Within HSE06, the (10-10) surface of LuCuAl (P-62m) (18.1 Å film) (remark: doubtful) is found to have a density of states within about 0.2 eV of the Fermi energy of 0.423 states/eV per atom. Within r2SCAN+SOC, the (0001) Ca₂RuZn₆ surface (P3̄m1, No. 164) (17.4 Å film) is found to have a density of states within about 0.2 eV of the Fermi energy of 0.457 states/eV per atom. Within WC, the (112̄0) ScZrN₂ surface (R3̄m, No. 166) (4.8 Å film) is found to have a WF of 2.10 eV. Within PBEsol, CaPdAl₂Si (Fmm2, No. 42) is found to have a mean atomic volume of 18.2 Å^3/atom. Within optB86b-vdW, a Ga(Si) center in Mg₂SiO₄ (P3̄m1, No. 164) (1 in 6) (remark: doubtful: it includes the strain energy of another functional's geometry) is found to have a substitutional energy of 5.45 eV. The (110) surface of SnCoGe (F-43m) (18.7 Å film) was studied in r²SCAN, where its γ_surf equals 1.05 J/m². In3Al2NP4 (Cm) was studied in PBEsol (remark: doubtful), where its directional harmonic mean hole mass ⟨1/mh*⟩⁻¹ equals 0.185 m₀. Within PBEsol+DMFT, Bi substituting for Sn in VSnO2 (R-3m) (1 in 7) is found to have a largest long-lived d-shell local moment in the paramagnetic state of 1.970 Bohr magnetons and a maximum instantaneous local moment of a d shell of 2.179 Bohr magnetons. Within HSEsol, the (0 1 0) K₂AuAgO₄ surface (Amm2, No. 38) (6.4 Å film) is found to have a computed electronic band gap of 1.53 eV. NaCl-type ErS was studied in r²SCAN (remark: not the ground state), where its density of states within about 0.4 eV of the Fermi energy equals 2.112 states/eV per atom, its electron spin polarization in an energy window around EF equals -88.98 % and its maximum atom-resolved spin moment equals 2.493 Bohr magnetons. Within PET-OMAD-S (machine-learned potential), a Va(Y)× center in Y₂Pt₂Bi (P4/mbm, No. 127) (30-atom cell, from the pure elements) is found to have an energy of formation of 4.09 eV. Mo₅Pt₄ (I4/mmm, No. 139) was studied in PET-OMAD-S (machine-learned potential), where its elastic tensor component C44 equals 163.1 GPa, its Poisson's ratio (Hill) equals 0.326, its polycrystalline P-wave velocity equals 5.292 km s⁻¹, its transverse wave speed cT in a polycrystalline solid equals 2.687 km s⁻¹ and its elastic-constant Debye temperature TD equals 363.5 K. Within r²SCAN, BaYPd₂Ga₂ (P3̄m1, No. 164) is found to have an a of 4.504 angstrom, a lattice parameter c of 8.039 angstrom, a density ρ of 6.803 g/cc, a ⟨dNN⟩ of 2.830 angstrom and a minimum interatomic distance of 2.601 angstrom. Within PBEsol, the (112̄0) Sc₂AsSe surface (R3̄m, No. 166) (7.6 Å film) is found to have a density of states within about 0.2 eV of the Fermi energy of 0.604 states/eV per atom. HfTaNb6 (Amm2) was studied in r²SCAN, where its a equals 4.633 angstrom, its unit-cell edge length b equals 6.720 angstrom and its lattice parameter c equals 9.513 angstrom. The (11-20) surface of YZrN2 (R-3m) (13.2 Å film) was studied in HSE06, where its density of states within about 0.2 eV of the Fermi energy equals 0.288 states/eV per atom. An In(Ta) center in anti-CdI2-type Ta₂C (1 in 18) was studied in AM05, where its density of states within about 0.4 eV of the Fermi energy equals 0.321 states/eV per atom. Within optB86b-vdW, a thin film exposing the (101) face of W₂Mo (about 12 Å thick ({310} on the underlying cubic axes), with Ta for the outermost W) is found to have a WF of 4.01 eV. Ge substituting for Si (4-fold site) in Ca2Ni4AlSi3 (C222) (1 in 9) was studied in LDA (remark: doubtful: it includes the strain energy of another functional's geometry), where its substitutional energy equals 0.31 eV. Within r2SCAN+rVV10, H substituting for O (5-fold site) in CaGeO3 perovskite (Pnma) (1 in 24) is found to have a computed largest gap near EF of 2.948 eV and a computed energy separation between the highest filled and lowest empty states of 0.000 eV. Within BLYP, a Bi(Nb) center in wolframite InNbO₄ (1 in 4) is found to have a computed largest gap near EF of 2.064 eV and a computed energy separation between the highest filled and lowest empty states of 2.064 eV. A Pd(P) center (site 4 of 4) in black ZnP₂ (6.25% Pd) was studied in LDA (remark: doubtful), where its total magnetic moment per cell equals 0.309 Bohr magnetons and its maximum atom-resolved spin moment equals 0.073 Bohr magnetons. Within SevenNet-l3i5 (machine-learned potential), MgAl2O4 spinel (Fd-3m) is found to have a polycrystalline P-wave velocity of 9.435 km s⁻¹, a transverse wave speed cT in a polycrystalline solid of 5.226 km s⁻¹ and an elastic-constant Debye temperature TD of 811.5 K. Measurements on it find a longitudinal speed of sound of 9730 m/s, or 9.73 km/s (spinel, polycrystal), a transverse speed of sound of 5.65 km/s (spinel, isotropic polycrystalline average) and a Debye temperature of 864 K (spinel, single crystal, 298 K, from elastic constants, natural, quenched, cation-disordered). A Nᵢ× center in Nb₂Ge (I4/mcm, No. 140) (24-atom cell, Nb-rich) was studied in r²SCAN, where its energy of formation equals -0.84 eV.